Computed values

Formula & System & Method & Remark & Result \\
\hline
H/3C-SiC(001)-2×1 & reaction SiH4(g) + H* → SiH3* + H2(g) (exchange with a surface group; the molecule's Si atom gives one of its own H atoms to the leaving group, and takes the surface's) at a surface Si atom, surface cell area 1.52 nm² & HSE06-D3(BJ)//r2SCAN+rVV10 & not checked against measurements & adsorption energy before reaction (negative if bound) -0.25 eV; reaction energy (from the separated reactants to the separated products) -0.04 eV; reaction energy (from the separated reactants to the adsorbed products, before desorption) -0.06 eV; desorption energy of the gaseous product 0.02 eV \\
otherwise clean AlN(10$\bar{1}$0) surface & reaction H2(g) + Cl* → H* + HCl(g) (exchange with a surface group; the molecule's H atom bonds to the surface group's Cl atom, and the rest of the molecule stays on the surface) at a surface Al atom, co-adsorbed H on an adjacent N, slab supercell with 1.23 nm² surface area per side & r2SCAN+rVV10 & not checked against measurements & adsorption energy before reaction (negative if bound) -0.32 eV; reaction energy (from the separated reactants to the separated products) 2.46 eV \\
H-covered Si(111) & reaction GeCl4(g) + H* → GeCl3* + HCl(g) (exchange with a surface group; the two bonds swap partners) at a surface Si atom, 1.15 nm² cell & HSE06-D3(BJ)//r2SCAN+rVV10 with a ωB97M-V cluster correction & not checked against measurements & adsorption energy before reaction (negative if bound) -0.40 eV; reaction energy (from the separated reactants to the separated products) -0.29 eV; reaction energy (from the separated reactants to the adsorbed products, before desorption) -0.53 eV; desorption energy of the gaseous product 0.24 eV \\
hydroxylated monoclinic HfO2(-111), with 2.3 terminal OH, 2.3 bridging OH and 2.3 H2O per nm² & reaction O-H* + SiH2(NEt2)2 → O-SiH2(NEt2)* + HNEt2 (first ligand exchange), 1.31 nm² cell & HSE06-D3(BJ)//r2SCAN+rVV10 & not checked against measurements & adsorption energy before reaction (negative if bound) -1.23 eV; reaction energy (from the separated reactants to the separated products, at the best site found) -1.33 eV \\
diamond(001)-2×1 with H on all other surface sites & reaction H(g) + NH2* → NH* + H2(g) (abstraction by a radical) at a surface C atom, co-adsorbed H on an adjacent C, slab supercell with 1.01 nm² surface area per side & ωB97M-V//r2SCAN+rVV10 with a CCSD(T) cluster correction & not checked against measurements & adsorption energy before reaction (negative if bound) 0.01 eV; reaction energy (from the separated reactants to the separated products) -0.16 eV; reaction energy (from the separated reactants to the adsorbed products, before desorption) -0.23 eV; desorption energy of the gaseous product 0.07 eV \\
chlorine-covered α-cristobalite SiO$_{2}$(101) at 4.9 Cl atoms/nm² & etch step (*O)3SiCl + HF(g) → (*O)2SiClF + *OH (HF breaking the Si-O back bond), 1.63 nm² supercell & HSE06-D3(BJ)//r2SCAN+rVV10 with a ωB97M-V cluster correction & not checked against measurements & adsorption energy before reaction (negative if bound) -0.21 eV; reaction energy (from the separated reactants to the product) 0.61 eV \\
m-ZrO$_{2}$($\bar{1}$11) with a fluorinated surface holding 18.0 F atoms per nm² & etch step HCl(g) → Cl (on 1 Zr) + H (on 1 O), with the surface's Zr-F, Zr-F and Zr-F formed, and F-Zr, Zr-F and Zr-F parted (HCl splitting its H-Cl bond, starting over Zr and O), 1.33 nm² supercell & RPBE//r2SCAN+rVV10 & not checked against measurements; the surface is metastable, as it has a lower form & adsorption energy before reaction (negative if bound) 0.29 eV; reaction energy (from the separated reactants to the product) 1.72 eV \\
Cl-covered GaN(0001) having three Cl atoms for each four uppermost Ga & etch step *GaCl + HF(g) → *GaCl-F + H (on 1 N) (HF splitting its H-F bond), initial bond lengths at one Ga site: Ga–N 1.94, 1.95, 1.97 Å, Ga–Cl 2.17 Å, cell area 1.05 nm² & rev-vdW-DF2//r2SCAN+rVV10 & not checked against measurements; the polar slab has an unscreened field & adsorption energy before reaction (negative if bound) -0.28 eV; reaction energy (from the separated reactants to the product) 0.68 eV \\
H-terminated Si$_{0.5}$Ge$_{0.5}$(100)-(2×1) with one H per dimer atom & etch step (*Ge)(*Si)(*SiH)GeF + HF(g) → (*Ge)(*SiH)GeF2 + *SiH (HF breaking the Ge-Si back bond), initial Ge coordination: F 1.77, Si 2.40, Si 2.46, Ge 2.44 Å, 2.40 Å bond broken, cell area 1.22 nm² & RPBE//r2SCAN+rVV10 & not checked against measurements; one random arrangement of the alloy & adsorption energy before reaction (negative if bound) -0.19 eV; reaction energy (from the separated reactants to the product) 0.26 eV \\
(100) surface of HfF$_{4}$ & ligand transfer F* + Zn(CH3)2 → CH3* + ZnF(CH3), which hands CH3 to a top Hf atom (originally bonded to 6 F), surface unit cell of 1.52 nm² & RPBE//r2SCAN+rVV10 & not checked against measurements & adsorption energy before reaction (negative if bound) 0.28 eV; reaction energy (from the separated reactants to the separated products) 1.26 eV; reaction energy (from the separated reactants to the adsorbed products, before desorption) 0.53 eV; desorption energy of the gaseous product 0.73 eV \\
β-phase Ga$_{2}$O$_{3}$(010) surface after hydroxylation, with areal densities of 5.8 nm⁻² for terminal OH and 5.8 nm⁻² for bridging OH & reaction O-H* + AlCl3 → O-AlCl2* + HCl (first ligand exchange), surface cell area 1.37 nm² & HSE06-D3(BJ)//r2SCAN+rVV10 & not checked against measurements & adsorption energy before reaction (negative if bound) -2.52 eV; reaction energy (from the separated reactants to the separated products) -1.70 eV; reaction energy (from the separated reactants to the separated products, at the best site found) -2.54 eV; reaction energy (from the separated reactants to the adsorbed products, before desorption) -2.19 eV; desorption energy of the gaseous product 0.49 eV \\
H-covered Ge(110) & reaction GeH3SiH3(g) + H* → SiH3* + GeH4(g) (exchange with a surface group; the two bonds swap partners) at a surface Ge atom, surface cell area 1.36 nm² & r2SCAN+rVV10 & not checked against measurements & adsorption energy before reaction (negative if bound) -0.22 eV; reaction energy (from the separated reactants to the separated products) -0.21 eV; reaction energy (from the separated reactants to the adsorbed products, before desorption) -0.37 eV; desorption energy of the gaseous product 0.16 eV \\
clean (110) surface of GaAs & reaction InMe3 → InMe2* + Me* (dissociative adsorption), surface cell area 1.35 nm² & HSE06-D3(BJ)//r2SCAN+rVV10 & not checked against measurements & adsorption energy before reaction (negative if bound) -1.32 eV; reaction energy (from the separated reactants to the product) -2.03 eV \\
β-Si$_{3}$N$_{4}$(0001) with a mixed termination of 6.0 NH$_{2}$ nm⁻² and 6.0 NH nm⁻² & etch step (*N)2ZrF2 + HCl(g) → (*N)ZrClF2 + *NH (HCl breaking the Zr-N back bond; once the site has reacted with 1 HF; Zr in place of the reacting Si atom; the site also has a dative bond to *NH; the site also has a dative bond to *NH2), 1.50 nm² supercell & r2SCAN+rVV10 & not checked against measurements; a proton is already shared or passed in the adsorbed state & adsorption energy before reaction (negative if bound) -1.21 eV \\
fluorinated α-Al2O3(0001), with 15.3 F per nm² & ligand transfer F* + TiCl4 → Cl* + TiFCl3, which hands Cl to a top Al atom (originally bonded to 3 O and 3 F; already with 1 Cl in place of as many F), 1.37 nm² cell & ωB97M-V//r2SCAN+rVV10 & not checked against measurements & adsorption energy before reaction (negative if bound) -0.40 eV; reaction energy (from the separated reactants to the separated products, in the surface's lowest form found) 1.01 eV \\
amorphous Ta$_{2}$O$_{5}$ surface with a coverage of 4.7 OH/nm² & etch step *Ta + *OH + HBr(g) → *Ta-Br + H2O(g) (HBr turning OH into H2O), one Ta whose initial Ta–O distances are 1.86, 1.90, 1.93, 1.97, 2.16, 2.17 Å, in a 1.27 nm² cell & rev-vdW-DF2//r2SCAN+rVV10 & not checked against measurements; one patch of a glass that a learned potential made; the surface is metastable, as it has a lower form & adsorption energy before reaction (negative if bound) -0.40 eV; reaction energy (from the separated reactants to the separated products) -0.30 eV; reaction energy (from the separated reactants to the separated products, at the best site found) -0.48 eV; reaction energy (from the separated reactants to the adsorbed products, before desorption) -0.51 eV \\
(10$\bar{1}$4) surface of MgCl$_{2}$ & ligand transfer Cl* + Ga(CH3)3 → CH3* + GaCl(CH3)2, which hands CH3 to a top Mg atom (originally bonded to 5 Cl), surface unit cell of 1.56 nm² & ωB97M-V//r2SCAN+rVV10 & not checked against measurements & adsorption energy before reaction (negative if bound) -0.86 eV; reaction energy (from the separated reactants to the separated products) 1.14 eV \\
wurtzite-phase ZnO(10$\bar{1}$0) carrying 3.0 terminal OH/nm², 3.0 bridging OH/nm² and 3.0 H$_{2}$O/nm² & reaction O-H* + Ti(OiPr)4 → O-Ti(OiPr)3* + iPrOH (first ligand exchange), surface cell area 1.34 nm² & rev-vdW-DF2//r2SCAN+rVV10 & not checked against measurements & adsorption energy before reaction (negative if bound) -1.18 eV; reaction energy (from the separated reactants to the separated products) 0.11 eV; reaction energy (from the separated reactants to the separated products, at the best site found) -0.70 eV; reaction energy (from the separated reactants to the adsorbed products, before desorption) -0.96 eV; desorption energy of the gaseous product 1.07 eV \\
ZnF$_{2}$ (110) with one ZnF$_{2}$ unit added & ligand transfer F* + BCl3 → Cl* + BFCl2, which hands Cl to the added Zn atom (originally bonded to 5 F), surface unit cell of 1.65 nm² & HSE06-D3(BJ)//r2SCAN+rVV10 & not checked against measurements & adsorption energy before reaction (negative if bound) -1.54 eV; reaction energy (from the separated reactants to the adsorbed products, before desorption) -1.48 eV; reaction energy (from the separated reactants to the separated products, in the surface's lowest form found) -1.07 eV \\
CdF2(111) & ligand transfer F* + BCl3 → Cl* + BFCl2, which hands Cl to a top Cd atom (originally bonded to 7 F), 1.50 nm² cell & rev-vdW-DF2//r2SCAN+rVV10 & not checked against measurements & adsorption energy before reaction (negative if bound) -1.23 eV; reaction energy (from the separated reactants to the separated products) -1.29 eV; reaction energy (from the separated reactants to the adsorbed products, before desorption) -1.49 eV; desorption energy of the gaseous product 0.20 eV \\
bare Cu2O(111) & etch step COF2(g) → COF (on 1 Cu and 1 O) + F (on 2 Cu), with the surface's Cu-Cu formed, and Cu-Cu, Cu-Cu, Cu-O and Cu-O parted (COF2 breaking its C-F bond), 1.24 nm² cell & HSE06-D3(BJ)//r2SCAN+rVV10 & not checked against measurements; the adsorbed state is a chemically bound adduct; the path starts from an adduct; the reference surface relaxed to a lower form; the surface is metastable, as it has a lower form & adsorption energy before reaction (negative if bound) -0.94 eV \\
hydroxylated bixbyite In$_{2}$O$_{3}$(111), OH_br density = 3.4 nm⁻² (br = bridging) & reaction O-InMe(dmp)* + H2O → O-In(OH)(dmp)* + CH4 (co-reactant's ligand exchange; following O-H* + InMe2(dmp) → O-InMe(dmp)* + CH4; the grafted In is bonded to one O and one OH of the surface; dmp = 3-dimethylaminopropyl), surface cell area 1.78 nm² & RPBE//r2SCAN+rVV10 & not checked against measurements & adsorption energy before reaction (negative if bound) -0.49 eV; reaction energy (from the separated reactants to the separated products) -0.80 eV; reaction energy (from the separated reactants to the separated products, at the best site found) -0.92 eV; reaction energy (from the separated reactants to the adsorbed products, before desorption) -0.67 eV; desorption energy of the gaseous product -0.13 eV \\